Computed values

Calculations on the AgLaZn2(110) surface (Fm-3m) (7.2 Å film) with PBEsol yield a density of states within about 0.2 eV of the Fermi level of 0.821 states/eV per atom.

Calculations on the CaHfIr(100) surface (P4/nmm) (6.7 Å film) with TM yield a density of states within about 0.2 eV of the Fermi level of 1.107 states/eV per atom.